{"formula": "thermal ALD of Rh on Rh(111) from Rh(hfac)(CO)2, then (CH3)2NNH2", "case": "doses: 10 Pa for 2 s then 100 Pa for 10 s, with 5 s purges, hfac: hexafluoroacetylacetonate", "xc": "a mean-field microkinetic model on RPBE//rev-vdW-DF2 (worse than guessing on published processes)", "remark": "this model missed its lab check; the model has no sink for the precursor's carbon, so any that stays limits growth; self-limited growth", "net growth per cycle (GPC) of Rh at 300 °C [atoms/nm²]": 0.50, "net growth per cycle (GPC) of Rh at 400 °C [atoms/nm²]": 0.46}